Simulation summary

When NbGaBa2O6 [Fm-3m, no. 225] is calculated with harmonic phonons in HSE06 (as a correction to r2SCAN's), the wavenumber of the lowest-lying q = 0 optical phonon at the HSE06 level (negative for an unstable mode) is 129 cm^-1, the maximum HSE06 phonon frequency at Γ (no NAC) is 789 cm^-1, the lowest phonon frequency at cell-doubling wavevectors (HSE06, negative if imaginary) is 91 cm^-1, the HSE06 imaginary soft-mode frequency (most negative value, 0 if none) is 0 cm^-1, the upper limit of the phonon spectrum calculated with HSE06 is 789 cm^-1 and the average phonon frequency (HSE06) is 310 cm^-1.